Task: estimate the PET-OMAD-S (machine-learned potential) result for Al2O3 (aluminium oxide) (space group #160) (-3% biaxial strain in (0001), no Poisson relaxation).
Answer: energy relative to the unstrained structure 34.30 meV atom⁻¹ and average in-plane normal stress (+ tensile, − compressive) -21.61 GPa

Task: estimate the GGA-PBEsol result for In2GaAlO6 (space group R3) (+1.5% biaxial strain in the (11-20) plane, other dimensions held).
Answer: energy relative to the unstrained structure 5.283 meV atom⁻¹ and average in-plane normal stress (+ tensile, − compressive) 5.530 GPa

Q: What does GGA-PBEsol give for zinc-blende AlP (space group F-43m) (+2% biaxial strain in the (001) plane)?
A: The energy relative to the unstrained structure is 6.159 meV atom⁻¹ and the average in-plane normal stress (+ tensile, − compressive) is 2.365 GPa.

Task: estimate the PET-OMAD-S (machine-learned potential) result for SnTiCo (space group #194) ((10-10) plane strained biaxially by +0.5%).
Answer: energy relative to the unstrained structure 0.436 meV atom⁻¹ and average in-plane normal stress (+ tensile, − compressive) 0.873 GPa

Q: What does PET-MAD-S 1.6 (machine-learned potential) give for rhombohedral germanium monotelluride (+0.5% [11-20] uniaxial strain)?
A: The energy relative to the unstrained structure is 0.136 meV atom⁻¹ and the stress along the uniaxial loading direction (positive for tension) is 0.307 GPa.

Task: estimate the PET-OMAD-S (machine-learned potential) result for purple plague (AuAl2) (-1% [111] uniaxial strain).
Answer: energy relative to the unstrained structure 0.761 meV atom⁻¹ and stress along the uniaxial loading direction (positive for tension) -1.328 GPa

Task: estimate the PET-OMat-S (machine-learned potential) result for NbTaMgO6 (space group #113) ((001) plane strained biaxially by -3.6%).
Answer: energy relative to the unstrained structure 30.25 meV atom⁻¹ and average in-plane normal stress (+ tensile, − compressive) -11.77 GPa

Task: estimate the MACE-MPA-0 (machine-learned potential) result for Ti3Sr2BaO9 (space group #164) ((0001) plane strained biaxially by +2%).
Answer: energy relative to the unstrained structure 11.02 meV atom⁻¹ and average in-plane normal stress (+ tensile, − compressive) 6.832 GPa

Q: What does DFT-LDA give for MgSnN2 (magnesium tin nitride) (space group #160) ((11-20) plane strained biaxially by +3%)?
A: The energy relative to the unstrained structure is 18.08 meV atom⁻¹ and the average in-plane normal stress (+ tensile, − compressive) is 6.710 GPa.

Task: estimate the rev-vdW-DF2 result for ordered Ta1.5Nb1.5Br8 (space group #8) ((001) plane strained biaxially by +0.5%).
Answer: energy relative to the unstrained structure 0.495 meV atom⁻¹ and average in-plane normal stress (+ tensile, − compressive) 0.617 GPa

Task: estimate the EAM (force field) result for PtCoFe2 (space group #63) (shear strain of +1.5% between the [010] and [100] directions).
Answer: energy relative to the unstrained structure 1.048 meV atom⁻¹ and shear stress σs 1.933 GPa

Q: What does GGA-PBEsol give for 3C-carborundum (space group #216) (+2% biaxial strain in (111), no Poisson relaxation)?
A: The energy relative to the unstrained structure is 14.80 meV atom⁻¹ and the average in-plane normal stress (+ tensile, − compressive) is 11.04 GPa.

Q: What does PET-OMAD-S (machine-learned potential) give for fluorite-type scandium(II) hydride ((001) plane strained biaxially by +3%)?
A: The energy relative to the unstrained structure is 7.755 meV atom⁻¹ and the average in-plane normal stress (+ tensile, − compressive) is 4.601 GPa.

Q: What does MACE-MPA-0 (machine-learned potential) give for HgSnCO (space group R3m) (+5.4% shear strain between [1-100] and [0001])?
A: The energy relative to the unstrained structure is 4.810 meV atom⁻¹ and the shear stress σs is 1.639 GPa.

Q: What does GGA-PBEsol give for alpha-copper indium selenide (+3% biaxial strain in (001), no Poisson relaxation)?
A: The energy relative to the unstrained structure is 16.40 meV atom⁻¹ and the average in-plane normal stress (+ tensile, − compressive) is 3.501 GPa.

Task: estimate the CHGNet 0.3.0 (machine-learned potential) result for CuCoFe2 (space group #10) (+3.6% biaxial strain in (001), no Poisson relaxation).
Answer: energy relative to the unstrained structure 26.10 meV atom⁻¹ and average in-plane normal stress (+ tensile, − compressive) 9.273 GPa

Task: estimate the PET-OMAD-S (machine-learned potential) result for VMoC2 (space group P4/mmm) (+2.25% biaxial strain in the (110) plane, other dimensions held).
Answer: energy relative to the unstrained structure 21.59 meV atom⁻¹ and average in-plane normal stress (+ tensile, − compressive) 15.07 GPa

Q: What does PET-OMat-S (machine-learned potential) give for L10 PdNi (shear strain of +2.4% between the [100] and [001] directions)?
A: The energy relative to the unstrained structure is 2.444 meV atom⁻¹ and the shear stress σs is 2.470 GPa.

Q: What does GFN1-xTB (tight binding) give for GeSi5 (space group #12) (-1% [001] uniaxial strain)?
A: The energy relative to the unstrained structure is 1.050 meV atom⁻¹ and the stress along the uniaxial loading direction (positive for tension) is -1.512 GPa.

Task: estimate the GGA-PBEsol result for Ga3In3NAs5 (space group #6) (under uniaxial strain of +1.6% in the [001] direction, other dimensions fixed).
Answer: energy relative to the unstrained structure 2.345 meV atom⁻¹ and stress along the uniaxial loading direction (positive for tension) 2.084 GPa

Task: estimate the GGA-PBEsol result for Ge5Si7 (space group #156) (+1% [1-100] uniaxial strain).
Answer: energy relative to the unstrained structure 1.000 meV atom⁻¹ and stress along the uniaxial loading direction (positive for tension) 1.490 GPa

Task: estimate the r²SCAN result for Ta2ZrSi6 (space group #21) (-2.4% biaxial strain in (010), no Poisson relaxation) (remark: doubtful).
Answer: energy relative to the unstrained structure 27.76 meV atom⁻¹

Task: estimate the EAM (force field) result for WMoCo6 (space group P-6m2) (+1.5% uniaxial strain along [11-20]).
Answer: energy relative to the unstrained structure -44.75 meV atom⁻¹ and stress along the uniaxial loading direction (positive for tension) -9.923 GPa

Q: What does EAM (force field) give for Ni2Pd2Co3 (space group #160) ((0001) plane strained biaxially by -1.6%)?
A: The energy relative to the unstrained structure is 6.246 meV atom⁻¹ and the average in-plane normal stress (+ tensile, − compressive) is -5.277 GPa.